Simulation summary

Task: estimate the MACE-MPA-0 (machine-learned potential) result for the (001) surface of Pt2Mo-type VNi2 in Immm (11.3 Å film).
Answer: γ_surf 2.64 J/m2

Task: estimate the PET-OMat-S (machine-learned potential) result for the (0 1 0) surface plane of ordered In0.5Al0.5Sb in Cm (slab thickness = 8.6 Å).
Answer: γ_surf 0.26 J/m2

Task: estimate the revPBE result for fcc cobalt metal.
Answer: computed band-gap energy 0.00 eV
Experimentally, Co (Fm-3m) has a band gap of 0 eV (A1, metallic, no gap).

Task: estimate the optB88-vdW result for N2 Ta1 Zr1 in P-3m1 (remark: doubtful: it includes the strain energy of another functional's geometry).
Answer: formation energy from the elements -1.36 eV per atom

Q: What does rev-vdW-DF2 give for alpha-SnO in P4/nmm?
A: The computed band-gap energy is 0.21 eV.
As measured, it has a band gap of 0.7 eV (indirect, optical absorption).

Q: What does PET-OMat-S (machine-learned potential) give for the (0 1 0) surface plane of titanium monosilicide in Cmmm (slab thickness = 8.2 Å)?
A: The γ_surf is 1.03 J/m2.

Task: estimate the DFT-PBE result for the (1 0 0) surface plane of ordered Hf0.5Ti0.5O2 in P21 (slab thickness = 9.9 Å).
Answer: mean nearest-neighbour (NN) spacing 1.949 angstrom, separation of the film's two opposite outermost atomic planes 9.172 angstrom and shortest interatomic distance d_min 1.786 angstrom

Q: What does PET-OMat-S (machine-learned potential) give for Co1 Mn1 Ni2 in Pmmm (remark: not the ground state)?
A: The min. optical phonon freq. at Γ (imag. as negative) is 134.1 cm^-1.